We ran rev-vdW-DF2 on CH4 adsorbed on Si-terminated MnP-type RhSi(011) (axes b < a < c) precovered with 8.8 CH3 per nm² (lateral cell area: 1.58 nm²) (remark: this method missed its lab check on clean surfaces; the layer rearranges into a lower form than its reference; the search may have missed a lower arrangement of the layer) and found that its adsorbate binding energy (negative = attractive) is -0.13 eV and its change in adsorption energy relative to the clean surface (positive = weaker binding) is 0.02 eV.

When adsorbed SiH3CH3 on Si–Ti-terminated C54-TiSi2(131) (lattice constants ordered a < b < c) is calculated with r2SCAN+rVV10//rev-vdW-DF2 (remark: the same calculation in rev-vdW-DF2 missed its lab check), the adsorbate binding energy (negative = attractive) is -1.24 eV and the energy of formation from CH4(g), SiH4(g) and H2(g) is -0.98 eV.

We ran rev-vdW-DF2 on CH3 on the (111) surface of iridium precovered with 2.9 PF3 species per nm² (lateral cell area: 1.03 nm²) (remark: this method missed its lab check on clean surfaces) and found that its adsorbate binding energy (negative = attractive) is -2.26 eV and its change in adsorption energy relative to the clean surface (positive = weaker binding) is -0.04 eV.

We ran optB88-vdW//rev-vdW-DF2 on AlI3 on the Al-terminated (110) surface of γ-TiAl bearing 6.6 I atoms per nm² (lateral cell area: 1.37 nm²) (remark: the same calculation in rev-vdW-DF2 missed its lab check on clean surfaces; the surface itself rearranges; the layer rearranges into a higher form than its reference, and a lower one may exist; an adsorbed state may be short-lived; may include a further rebuilding of the surface) and found that its adsorbate binding energy (negative = attractive) is 1.14 eV.

We ran optB88-vdW//rev-vdW-DF2 on Ru(C6H6)(chd) adsorbed on Al-terminated RuAl(100) precovered with 6.2 CH3 per nm² (1.61 nm² cell, chd: 1,3-cyclohexadiene) (remark: the same calculation in rev-vdW-DF2 missed its lab check on clean surfaces) and found that its adsorbate binding energy (negative = attractive) is -0.99 eV and its change in adsorption energy relative to the clean surface (positive = weaker binding) is -0.24 eV.

We ran r2SCAN+rVV10//rev-vdW-DF2 on Si2H6/Si-terminated NiSi2(111) with an Ni precoverage of 15.6 nm⁻² (lateral cell area: 1.15 nm²) (remark: the same calculation in rev-vdW-DF2 missed its lab check on clean surfaces; the surface itself rearranges; an adsorbate has partly split) and found that its adsorbate binding energy (negative = attractive) is -3.39 eV.

When aniline adsorbed on AlN(10-10), with one F on each top Al and one H on each top N (adsorbed as the whole molecule, 1.08 per square nanometre) is calculated with RPBE-D3//r2SCAN+rVV10 (remark: not checked against measurements), the electronic adsorption energy ΔE_ads, exothermic negative is -0.77 eV.

We ran rev-vdW-DF2 on MoF5 adsorbed on Zn-precovered Mo(110) with 14.3 Zn atoms per nm² (lateral cell area: 1.12 nm²) (remark: this method missed its lab check on clean surfaces) and found that its adsorbate binding energy (negative = attractive) is -1.21 eV.

We ran rev-vdW-DF2 on single-atom I adsorbate on the Pt(111) facet (remark: this method missed its lab check) and found that its adsorbate binding energy (negative = attractive) is -2.99 eV and its formation energy w.r.t. HI(g) + H2(g) is -1.86 eV.

We ran optB88-vdW//rev-vdW-DF2 on Si3H8/Si-terminated TaSi2(10-12) with an Br precoverage of 7.9 nm⁻² (lateral cell area: 1.53 nm²) (remark: the same calculation in rev-vdW-DF2 missed its lab check on clean surfaces; the surface itself rearranges; an adsorbed state may be short-lived; it may split as it lands; the layer has a lower arrangement that the search missed; may include a further rebuilding of the surface) and found that its adsorbate binding energy (negative = attractive) is -0.56 eV.

When ZnEt2 adsorbed on hydroxylated monoclinic ZrO2(001), with 7.5 bridging OH per nm² (coverage 0.93 per nm², intact) is calculated with ωB97M-V//r2SCAN+rVV10 (remark: not checked against measurements), the electronic adsorption energy ΔE_ads, exothermic negative is -1.20 eV.

We ran r2SCAN+rVV10//rev-vdW-DF2 on Ru(C6H6)(chd) adsorbed on Ru(10-15) precovered with 5.9 O per nm² (1.69 nm² cell, chd: 1,3-cyclohexadiene) (remark: the same calculation in rev-vdW-DF2 missed its lab check on clean surfaces; the layer rearranges into a higher form than its reference, and a lower one may exist; an adsorbate's ring lies on the surface, and has nearly left its metal; the search may have missed a lower arrangement of the layer) and found that its adsorbate binding energy (negative = attractive) is -3.65 eV.

When SiH3CH3/Si-terminated NbSi2(10-12) with an F precoverage of 16.3 nm⁻² (lateral cell area: 1.53 nm²) is calculated with optB88-vdW//rev-vdW-DF2 (remark: the same calculation in rev-vdW-DF2 missed its lab check on clean surfaces; the surface itself rearranges; it may split as it lands; the layer has a lower arrangement that the search missed; may include a further rebuilding of the surface), the adsorbate binding energy (negative = attractive) is -0.41 eV.

When acetylacetone (enol) adsorbed on α-cristobalite SiO2(101) with 4.9 NH2 per nm² (adsorbed as the whole molecule, 0.61 per square nanometre) is calculated with r2SCAN+rVV10 (remark: not checked against measurements; the surface is metastable, as it has a lower form), the electronic adsorption energy ΔE_ads, exothermic negative is -0.62 eV.

When Ni(Me-amd)2 adsorbed on Ni/Si-terminated NiSi(111) precovered with 1.3 Me-amd per nm² (1.54 nm² cell, Me-amd: N,N'-dimethylacetamidinate) is calculated with optB88-vdW//rev-vdW-DF2 (remark: the same calculation in rev-vdW-DF2 missed its lab check on clean surfaces), the adsorbate binding energy (negative = attractive) is -4.42 eV and the change in adsorption energy relative to the clean surface (positive = weaker binding) is 0.54 eV.

When SiH(NMe2)3 adsorbed on a free monolayer of WS2 (coverage 0.72 per nm², intact) is calculated with ωB97M-V//r2SCAN+rVV10 (remark: not checked against measurements), the electronic adsorption energy ΔE_ads, exothermic negative is -0.73 eV.